Computed values

compound & symmetry & theory & calculated density [g/cm³] \\
\hline
YSeS & Immm & r2SCAN & 4.61 \\
Mg-Ni-Pd compound MgNiPd6 & #123 & r2SCAN & 10.3 \\
Bi3Se4 & Cmmm & r²SCAN+rVV10 & 7.49 \\
Y-Ti-Ga compound YTiGa & #129 & r2SCAN & 5.24 \\
MnO8Se2Zn & #119 & r²SCAN+U & 4.75 \\
barium strontium niobium oxide Ba3SrNb2O9 & #194 & r2SCAN & 5.53 \\
Ag2CoGaF7 & Imma & r²SCAN+U & 5.47 \\
barium zinc gallium silicide Ba2Zn4Ga3Si & #115 & r2SCAN & 5.94 \\
KO6Te2 & #12 & r2SCAN & 4.94 \\
U-Ru-Al compound URuAl & #189 & r2SCAN & 11 \\
NiPt6Zn & P4/mmm & r2SCAN & 18.5 \\
Ca-La-Ir compound Ca2LaIr9 & #166 & r2SCAN & 15.1 \\
indium aluminum telluride InAlTe2 & #140 & r²SCAN+rVV10 & 5.44 \\
AuSiTe & #12 & r²SCAN+rVV10 & 8.10 \\
strontium silver silicide Sr8Ag2Si & #8 & r2SCAN & 3.40 \\
CuLaSe2SnTe & #63 & r²SCAN+rVV10 & 6.11 \\